Simulation summary

Formula & Space group & System & Theory & Remark & Result \\
\hline
ordered NiSi0.25Ge0.75 & Pm, #6 & +1% biaxial strain parallel to (001) & r²SCAN & - & D(E) averaged from about 0.2 eV below to about 0.2 eV above E_F 0.287 states/eV per atom \\
ThOs2 & Fd-3m, #227 & - & r²SCAN & - & D(E) averaged from about 0.2 eV below to about 0.2 eV above E_F 0.810 states/eV per atom; G_H 27.60 GPa; Hill-averaged Young's modulus 79.52 GPa; C11 260.7 GPa; C12 204.1 GPa; C44 27.15 GPa \\
FeCoAl2As2 & R-3m, #166 & -1% biaxial strain parallel to (11-20) & GGA-PBE & - & D(E) averaged from about 0.2 eV below to about 0.2 eV above E_F 0.651 states/eV per atom; spin polarization ratio near the Fermi energy -27.02 %; maximum atom-resolved spin moment 0.333 μ_B; energy difference ΔE with respect to the unstrained lattice 2.111 meV/atom; average in-plane normal stress (+ tensile, − compressive) -2.153 GPa \\
NbV2Si6 & C222, #21 & at a pressure of 6 GPa & LDA (VWN) & - & D(E) averaged from about 0.2 eV below to about 0.2 eV above E_F 0.481 states/eV per atom \\
ordered CdS0.5Se0.5 & R-3m, #166 & keeping the Sn2SSe lattice & rev-vdW-DF2 & doubtful & D(E) averaged from about 0.2 eV below to about 0.2 eV above E_F 0.181 states/eV per atom \\
MgScGe2 & Amm2, #38 & +0.8% biaxial strain parallel to (001) & GGA-PBEsol & - & D(E) averaged from about 0.2 eV below to about 0.2 eV above E_F 0.462 states/eV per atom; mean Fermi velocity ⟨v_F⟩ 4.258 10⁵ m/s; energy difference ΔE with respect to the unstrained lattice 1.248 meV/atom; average in-plane normal stress (+ tensile, − compressive) 1.414 GPa \\
InBSb2 & P-4m2 & +1% biaxial strain in the (100) plane & GGA-PBEsol & - & D(E) averaged from about 0.2 eV below to about 0.2 eV above E_F 0.150 states/eV per atom; mean Fermi velocity ⟨v_F⟩ 4.475 10⁵ m/s; energy difference ΔE with respect to the unstrained lattice 1.566 meV/atom; average in-plane normal stress (+ tensile, − compressive) 0.913 GPa \\
Ru2HgSi & P4/mmm, #123 & uniaxial strain ε = +2.4% along [110] & LAK & - & D(E) averaged from about 0.2 eV below to about 0.2 eV above E_F 0.961 states/eV per atom; mean Fermi velocity ⟨v_F⟩ 3.366 10⁵ m/s \\